Simulation summary

Interstitial oxygen at the 30° Shockley partial with an gallium core in cubic GaAs in #216 (Burgers vector 1/6⟨112⟩, line along ⟨110⟩, glide plane (111), core structure: glide set, with its core atoms paired along the line, one defect per 16.0 Å of line) was studied in DFT-r2SCAN, where its distance from O to its nearest atom (in the bulk, charge 0) equals 1.75 Å, its Löwdin charge of O (in the bulk, charge 0) equals -0.73 e and its relaxation volume (in the bulk, charge 0) equals 13.2 Å³.